First-principles data

cesium lithium vanadium oxide Cs2LiVO4 (Cmc2_1); r²SCAN (remark: signs depend on the cell's orientation); piezoelectric polarisation per unit strain, e15: 0.00 C/m2; piezoelectric polarisation per unit strain, e24: 0.08 C/m2; piezoelectric polarisation per unit strain, e31: 0.00 C/m2; piezoelectric polarisation per unit strain, e32: 0.06 C/m2; piezoelectric polarisation per unit strain, e33: 0.10 C/m2
RbAcSnS4 (P21/m); r2SCAN+rVV10 (remark: has imaginary modes); most negative phonon frequency: -60 1/cm; maximum phonon frequency: 401 1/cm; highest zone-center longitudinal optical phonon frequency: 401 1/cm